Computed values

| compound | case | theory | Hirshfeld charge q(As) [e] | Hirshfeld charge on each methanethiolato ligand [e] | Hirshfeld spin density on As | Hirshfeld spin population on each methanethiolato ligand |
|---|---|---|---|---|---|---|
| gaseous As(SMe)3⁺ | doublet, cation of: tris(methanethiolato)arsine | ωB97X-D3(BJ) | 0.33 | 0.22 | 0.37 | 0.21 |